{"formula": "HfTa2C2", "sg": "Immm", "case": "interstitial Si", "xc": "r2SCAN meta-GGA", "Si binding energy (one added atom) [eV]": -1.32, "excess volume of the cell with one added Si atom over the pristine cell [Å^3]": 12.2, "difference in total cell magnetic moment (with minus without one interstitial Si atom) [μ_B]": 0.00}
{"formula": "Ga2SnTe(110)", "sg": "I-42d", "xc": "RPBE", "remark": "relaxed again to a volume 9% larger than its try's", "DFT (RPBE) adsorption energy for H* [eV]": 0.35}